DFT results

When a neutral Ga vacancy (site 1 of 6) in Ga2TeS (#8) (supercell size: 36 atoms) is calculated with HSE06+D3(BJ), the calculated max. energy gap near E_F is 1.855 eV and the calculated HOMO-LUMO energy gap ΔE_HL is 0.000 eV.
When the (010) surface of Cr2Fe (#69) (9.7 Å thick film) is calculated with DFT (r2SCAN) (remark: doubtful: the cells may be in different spin or electronic states, so their differences needn't come from the stated change), the magnetization M is 0.2 μB/atom.
When a neutral S vacancy (site 2 of 3) in BeZn5S3Se3 (#8) (supercell size: 36 atoms) is calculated with r2SCANh, the calculated max. energy gap near E_F is 2.690 eV and the calculated HOMO-LUMO energy gap ΔE_HL is 2.690 eV.
When an Er atom occupying a Ba lattice site in SrSi2-type BaSi2 (site fraction 1/8) is calculated with DFT (PBEsol) (remark: doubtful), the net spin magnetization integrated over the cell is 2.083 μB.
We ran r2SCAN+D3(BJ) on Bi substituting for Mg in MgTiF6 (Fm-3m) (1 in 4) and found that its net spin magnetization integrated over the cell is 1 μB and its largest on-site spin moment is 0.268 μB.
When a neutral S vacancy in a sheet of WSTe (supercell size: 36 atoms) is calculated with DFT (PBEsol), the electron affinity (EA) is 4.0 eV.
When ScIn2Al2N5 (#8) is calculated with RS-DDH, the calculated max. energy gap near E_F is 3.087 eV and the calculated HOMO-LUMO energy gap ΔE_HL is 3.087 eV.
When an ultrathin sheet of tetragonal BiOCl (#129) (2 ML) is calculated with DFT-LDA, the cleavage energy is 0.4 J/m2.
We ran AM05 on neutral interstitial Y in YB (#166) (28-atom cell, B-rich growth conditions) (remark: doubtful: it includes the strain energy of another functional's geometry) and found that its energy of formation is 5.0 eV.
We ran DFT (r2SCAN) on a neutral Cd vacancy (site 1 of 4) in Cd4ZnS4Te (#8) (30-atom simulation cell, with respect to the elemental phases) and found that its energy of formation is 3.1 eV.
When Ba substituting for Rb in Rb2KNiF6 (Fm-3m) (1 in 8) is calculated with DFT (PBEsol), the N(E) within ~0.4 eV of E_F is 0.334 states/eV per atom, the spin polarisation of the electronic states near the Fermi level is 64.89 %, the net spin magnetization integrated over the cell is 5 μB and the largest on-site spin moment is 0.999 μB.
When the (11-20) surface of La2PAs (#166) (8.5 Å thick film) is calculated with PET-OMat-S (machine-learned potential), the surface energy per unit area is 1.0 J/m2.
We ran DFT (PBEsol) on a neutral V interstitial in Ta2VO6 (P-31m) (27-atom cell) (remark: doubtful: the moment doesn't fit the electron count, so bands are partly filled on this k-mesh) and found that its net spin magnetization integrated over the cell is 5.619 μB and its largest on-site spin moment is 2.027 μB.
We ran DFT (PBEsol) on a neutral Cr vacancy in MnCr2Se4 (#2) (supercell size: 28 atoms) (remark: doubtful: the moment doesn't fit the electron count, so bands are partly filled on this k-mesh) and found that its net spin magnetization integrated over the cell is 2.224 μB and its largest on-site spin moment is 3.673 μB.
When Mg2InSbN4 (Pmn21) is calculated with sX-LDA, the calculated max. energy gap near E_F is 1.825 eV and the calculated HOMO-LUMO energy gap ΔE_HL is 1.825 eV.
We ran DFT (PBEsol) on Cr2Si2O7 (C2/m) (remark: not the ground state) and found that its largest on-site spin moment is 2.551 μB.